Simulation summary

Formula, Space group, System, Functional, Result, experimental value
Mg5SSe4, "I-4, #82", -, DFT-r2SCAN, bulk modulus 51 GPa, -
GaLiSi, "F-43m, #216", -, DFT-r2SCAN, formation energy -0.21 eV/atom, -
Fe4GaMn, "P-1, #2", -, DFT-r2SCAN, density 7.70 g/cm³; energy above competing phases 50 meV/atom; cohesive energy 4.17 eV/atom; states at Fermi level 0.57 per eV per atom, -
FeAl2B2, P4/mbm, -, DFT-r2SCAN, volume 9.5 Å³/atom, -
Ag3PO4, P-3m1, -, "an optimally tuned hybrid (PBE-based, with a spin-orbit correction)", "calculated excess of the least direct gap over the band gap, by the optimally tuned hybrid 0.75 eV", -
orthorhombic nickel germanide, "Pnma, #62", "(001) surface, spin-unpolarized", DFT-r2SCAN, surface energy 1.46 J/m2, -
Se3Sr2, "P-1, #2", -, the RPA on formation and cohesion (on r2SCAN's orbitals), cohesive energy by the RPA 3.81 eV per atom; formation energy by the RPA -1.78 eV per atom, -
cubic zinc nitride, -, -, r2SCANh, formation energy -0.04 eV/atom, "formation enthalpy -22.6 kJ/mol (cubic, 298 K)"